formula & space group & system & method & remark & defect formation energy [eV] \\
\hline
Ruddlesden–Popper Sr3Ti2O7 & - & neutral point defect V_Sr (12-fold site), 24-atom supercell, elemental reference states & SevenNet-l3i5 (machine-learned potential) & - & 8.53 \\
BaSrTiSnO6 & Pmm2 & neutral point defect H_i, 30-atom supercell, elemental reference states & r2SCAN & doubtful: it includes the strain energy of another functional's geometry & 1.79 \\
zinc-blende boron monophosphide & - & neutral point defect V_B, P-rich limit, 54-atom supercell & PET-OMat-S (machine-learned potential) & - & 2.82 \\
Lu2LaIn5Ga4 & Pmm2 & neutral In vacancy (site 2 of 5), 24-atom cell, from the pure elements & revPBE & doubtful: it includes the strain energy of another functional's geometry & 0.33 \\
Zr2CSe & R-3m & neutral point defect Se_C, 28-atom supercell, elemental reference states & PBE & doubtful: it includes the strain energy of another functional's geometry & 1.82 \\
SrCaAl2O6 & P4/mmm & neutral Al vacancy, 30-atom cell, from the pure elements & PBE & - & 11.70 \\
Ta2AsP & Imm2 & neutral point defect P_As, 36-atom supercell, elemental reference states & MACE-MPA-0 (machine-learned potential) & - & -0.71 \\
trilithium vanadate (Li3VO4) & Pmn21 & neutral point defect Li_V, 32-atom supercell, elemental reference states & PBE & - & 10.12 \\
Ti4Co7Ge6 & Im-3m & neutral Ti vacancy, 34-atom cell, from the pure elements & PBEsol & - & 2.86 \\
defect chalcopyrite zinc indium selenide & - & neutral point defect V_Zn, (001) biaxial strain ε = -1%, 35-atom cell, relative to the pure elements & MACE-MPA-0 (machine-learned potential) & - & 2.65 \\
yttrium orthoniobate (YNbO4) & P21 & neutral point defect V_Nb, 24-atom supercell, elemental reference states & PBE & doubtful: it includes the strain energy of another functional's geometry & 13.43 \\
Sn2SiGeO8 & Immm & neutral O vacancy (next to 1 Ge, 1 Si and 1 Sn), 24-atom cell, from the pure elements & LDA & doubtful: it includes the strain energy of another functional's geometry & 4.06 \\
Ge5Si9 & Cm & neutral Si vacancy (site 5 of 9), 42-atom cell, Si-rich & PET-OMat-S (machine-learned potential) & - & 2.66 \\
cobaltosic oxide (Co3O4) & Fd-3m & neutral point defect V_Co (6-fold site), O-rich limit, 28-atom supercell & PBEsol & not the ground state & -0.51 \\
Sn3C2Ge & I-4m2 & neutral point defect V_C, 30-atom supercell, elemental reference states & r2SCAN & doubtful: it includes the strain energy of another functional's geometry & -1.30 \\
Mo4S7Se & Pm & neutral point defect V_S (site 5 of 7), 24-atom supercell, elemental reference states & PBE & doubtful: it includes the strain energy of another functional's geometry & 3.01 \\